Calculated properties

Q: What does DFT (r2SCAN) give for Si-site Ni impurity at the 90-degree Shockley partial dislocation in cubic silicon (Si) in Fd-3m (Burgers vector 1/6⟨112⟩, line along ⟨110⟩, glide plane (111), core structure: glide set, with the double-period reconstruction, one defect per 15.4 Å of line) (remark: this method missed its lab check)?
A: The binding energy to the dislocation (positive if they attract, Fermi level at mid-gap, charge 0 at the core and -1 in the bulk) is 1.14 eV, the binding energy to the dislocation (positive if they attract, charge 0) is 1.11 eV and the binding energy to the dislocation (positive if they attract, charge -1) is 1.07 eV.

Task: estimate the DFT (r2SCAN) result for As substituting for N at a c-type threading screw dislocation (TSD) in hexagonal gallium nitride (GaN) in P6₃mc (screw dislocation, b = [0001], line parallel to b, lowest-energy core configuration found, 1 defect per 10.4 Å of dislocation length) (remark: this method missed its lab check in Si).
Answer: binding energy to the dislocation (positive if they attract, Fermi level 1.02 eV above the valence band) 3.61 eV and binding energy to the dislocation (positive if they attract, Fermi level 2.25 eV above the valence band) 3.15 eV

Task: estimate the r²SCAN on PBEsol geometries result for F interstitial at the 60° 1/2⟨110⟩ dislocation in cubic copper (Cu) in Fm-3m (b = 1/2⟨110⟩, ξ ∥ ⟨110⟩, (111) glide plane, defect repeated periodically every 7.6 Å along the line) (remark: this method missed its lab check).
Answer: binding energy to the dislocation (positive if they attract) 1.14 eV

Task: estimate the DFT (r2SCAN) result for Ge-site Sb impurity at the 30-degree Shockley partial dislocation in cubic germanium (Ge) in Fd-3m (Burgers vector 1/6⟨112⟩, line along ⟨110⟩, glide plane (111), core structure: glide set, with its core atoms paired along the line, one defect per 16.1 Å of line) (remark: this method missed its lab check in Si).
Answer: binding energy to the dislocation (positive if they attract, charge +1) 0.19 eV